First-principles data

N_{C} (site 2 of 2) in TiMoC (R3m, rhombohedral) (1 of 8 replaced) was studied in MACE-MPA-0 (machine-learned potential), where its ΔE_sub equals -1.1 eV. Within HSE12s, Cd4HgS3Se2 (R3m) is found to have a theoretical Eg of 1.3 eV. Al2Sn4O11 (P-1, triclinic) was studied in HSEsol, where its theoretical Eg equals 3.3 eV. MgBe2Zn2S5(11-20) surface (R3m, rhombohedral) (3.7 Å thin film) was studied in HSE06, where its theoretical smallest valence-to-conduction band gap at the same k-point equals 4.363 eV. W5Ag3(1 0 0) surface (Immm, orthorhombic) (6.7 Å thin film) was studied in r2SCAN (remark: doubtful: the cells may differ in a second way, such as a distortion that only some of them made, so their differences needn't come from the stated change), where its average nearest-neighbor distance ⟨dNN⟩ equals 2.615 Å, its slab thickness between the outermost nuclei equals 8.271 Å and its minimum interatomic distance equals 2.507 Å. Tl_{i}[0] in RbHgTlCl6 (P312, trigonal) (relative to the pure elements, supercell of 27 atoms) was studied in PBEsol, where its defect formation enthalpy ΔHf equals -0.3 eV. Within r2SCAN, W2Mo7Pt3 (Pm, monoclinic) is found to have a lattice parameter a of 5.598 Å, a b-axis lattice constant of 3.939 Å and a c-axis length of 8.844 Å. Cs_{Rb} (site 2 of 2) in Rb2ThSnS4 (P2/m, monoclinic) (1 of 8 replaced) was studied in HSE06, where its ΔE_sub equals 0.0 eV. Within PBEsol, Ti2TaNi2Al5(1 0 1) surface (P4/mbm, tetragonal) (5.3 Å thin film) is found to have a theoretical Eg of 0.0 eV. V_{Zr}[0] in ZrRuAu2 (P4/mmm, tetragonal) (relative to the pure elements, supercell of 32 atoms) was studied in PET-MAD-S 1.6 (machine-learned potential), where its defect formation enthalpy ΔHf equals 3.6 eV. Within r2SCAN, Pd_{Ru} (site 1 of 2) in Ru2CoNiAl4 (P4/mmm, tetragonal) (1 of 8 replaced) is found to have a density of states within about 0.4 eV of the Fermi energy of 0.248 states/eV per atom. Within PBEsol, SrIrPdGa2 (P4/nmm, tetragonal) is found to have a density of states within about 0.2 eV of the Fermi energy of 0.501 states/eV per atom. Fe6Ga(0001) surface (R-3m, rhombohedral) (5.7 Å thin film) was studied in PBEsol+DMFT, where its theoretical Eg equals 0.0 eV. Within MACE-MPA-0+D3(BJ) (machine-learned potential), InSiCN (P3m1, trigonal) is found to have a volume of 12 Å³ per atom. Within N12, Ba4Zn2As2BiSb (Pm, monoclinic) (remark: doubtful: the gap is so narrow that the bands may be inverted) is found to have an average electron effective mass of 0.11 mₑ. GaAl5P6 (P-4m2, tetragonal) was studied in HSE06, where its theoretical largest energy gap near the Fermi level equals 2.284 eV and its theoretical HOMO-LUMO gap equals 2.284 eV.